Calculated properties

- tetragonal Sr2TeH2 (space group I4/mmm), (100) face, 6.2 Å slab: DFT (r2SCAN) vertical distance between the film's topmost and bottommost nuclei 4.293 Å, shortest nearest-neighbor distance 2.287 Å